Calculated properties

substitutional nitrogen impurity (N_O) in amorphous In-Ga-Zn-O of composition In:Ga:Zn = 4:2:3, O site originally coordinated by Ga (1.83 Å), Zn (2.03 Å) and In (2.18 Å) | hybrid DFT (HSE06) (remark: a learned potential made the glass; not checked against measurements, and a related check on crystals missed; one site in one model) | (1+/1-) thermodynamic transition level above the valence band edge 1.63 eV
AlN in non-crystalline form, one Ne atom, diffusion bottleneck in one simulation cell, ring of 4 Al + 4 N, center 1.85 Å from the nearest unperturbed host atom, closest contact d(Ne–Al) = 1.99 Å | PBE0-D3(BJ) on r2SCAN+rVV10 geometries (remark: not checked against measurements; a learned potential made the glass; bonds of the glass change) | overall permeation barrier along the optimal minimum-energy path (MEP) through the glass, referenced to the isolated gas species 4.11 eV
amorphous Al$_2$O$_3$ surface with an OH density of 7.2 nm⁻², reaction [C6H13S]* + MoCl5 → Cl* + [C6H13S]MoCl4 at a full inhibitor layer of hexanethiol (bound by HexSH + OH* → C6H13S* + H2O; 4.5 per nm²), less one molecule per cell,, simulation cell cross-section 1.11 nm² | r2SCAN+rVV10 (remark: not checked against measurements; in the adsorbed product the ligand only bridges to the surface; one patch of a glass that a learned potential made; the slab has a lower form) | ΔE, separated reactants → adsorbed products -1.71 eV
amorphous 5:1:6 indium-gallium-zinc oxide, O atom (bonded to 2 In, 1 Ga and 1 Zn; 2.49 Å from the defect) at an O vacancy (charge +2; the missing O was bonded to 1 In, 1 Ga and 2 Zn; nearest metals Zn at 2.0 Å, Ga at 2.1 Å, In at 2.3 Å, Zn at 2.8 Å and Zn at 3.0 Å) | HSE06 on r2SCAN geometries (remark: such values missed their lab check; a learned potential made the glass) | ¹⁷O QCC (C_Q) -3.01 MHz
cubic diindium trioxide, manganese diffusing interstitially, path: the lowest for long-range travel, charge +3 | DFT (PBEsol) (remark: depends on the cell's size; a rival form or path lies close; not checked against measurements) | migration volume ΔV$_m$ = ∂E$_m$/∂P 5.3 Å^3
gaseous [IrCl(CO)2]2 | PBE0-D3(BJ) | dipole moment of the molecule, μ 0.00 D | orbital energy of the HOMO -7.55 eV | computed ΔE$_{HOMO}$-LUMO 5.17 eV | ZPVE 103.7 kJ/mol | standard absolute molar entropy, 298 K 508 J/(mol K) | calculated harmonic wavenumber of the strongest IR absorption band 2120 cm-1
vapor-phase BCl(OH)$_2$ splitting into neutral BCl(OH) and OH fragments | r2SCAN-D4//ωB97X-D3(BJ) (remark: not checked against measurements) | dissociation energy at 0 K 6.04 eV
zinc-blende Si$_{0.5}$Ge$_{0.5}$, Cu$_{\mathrm{Si}}$, an ordered alloy, charge 0, spin 1/2, about Cs symmetry, nucleus: Ge with 4 Si at 2.40 to 2.41 Å, 3.95 Å from the atom with the most spin | DD-PBE0 on HSE06 geometries (remark: not the lowest state that a search found; not HSE06's ground state; probably depends on the cell's size; a mean over unlike nuclei or directions; sensitive to the k-mesh; rough, as it's sensitive to the k-mesh; the isotropic part lacks core polarization) | isotropic hyperfine coupling A$_{iso}$ of the ⁷³Ge nucleus -5.21 MHz | b(⁷³Ge) (hyperfine tensor with A∥ = a + 2b) -1.89 MHz